DFT results

Crystal; Method; Remark; Result
glassy Si-P-Mg-O (cation ratio Si:P:Mg = 75:17:8); r2SCAN meta-GGA; a learned potential made the glass; static dielectric constant 4.169
glassy germanium-tellurium-selenium (22 at.% Ge, 38 at.% Te and 40 at.% Se); r2SCAN meta-GGA; a learned potential made the glass; static dielectric constant 13.469
glassy Hf-Zr-Sr-Al-O (cation ratio Hf:Zr:Sr:Al = 32:27:23:18); r2SCAN meta-GGA; a learned potential made the glass; static dielectric constant 16.530
glassy Hf14.7Zr12.5Al8.6O57.7N6.4; r2SCAN meta-GGA; a learned potential made the glass; static dielectric constant 18.893
amorphous GeO2; r2SCAN meta-GGA; a learned potential made the glass; "static dielectric constant 5.36; electronic dielectric constant 2.60"
amorphous In44Zn37Si19 oxide; r2SCAN meta-GGA; a learned potential made the glass; static dielectric constant 12.910
glassy Hf21.4Al19.7O31.8N27.1; r2SCAN meta-GGA; a learned potential made the glass; static dielectric constant 18.209
glassy germanium-selenium-sulfur (28 at.% Ge, 20 at.% Se and 52 at.% S); r2SCAN meta-GGA; a learned potential made the glass; static dielectric constant 6.327
glassy Nb-Zr-O (cation ratio Nb:Zr = 58:42); r2SCAN meta-GGA; a learned potential made the glass; static dielectric constant 21.356
amorphous Hf59Ge22Ta19 oxide; r2SCAN meta-GGA; a learned potential made the glass; static dielectric constant 16.160
glassy Zn-doped SiO2 (11 cation % Zn); r2SCAN meta-GGA; a learned potential made the glass; static dielectric constant 4.406
glassy IGTO (In:Sn:Ga = 54:37:9); r2SCAN meta-GGA; a learned potential made the glass; static dielectric constant 15.932
glassy Al-Zr-Hf-O (cation ratio Al:Zr:Hf = 51:29:20); r2SCAN meta-GGA; a learned potential made the glass; static dielectric constant 15.159
glassy In-Zn-Al-Ga-O (cation ratio In:Zn:Al:Ga = 62:24:9:5); r2SCAN meta-GGA; a learned potential made the glass; static dielectric constant 14.716
amorphous Ge27Sb10Se34Te29; r2SCAN meta-GGA; a learned potential made the glass; static dielectric constant 19.145
amorphous Hf33Ta30Al27La10 oxide; r2SCAN meta-GGA; a learned potential made the glass; static dielectric constant 17.498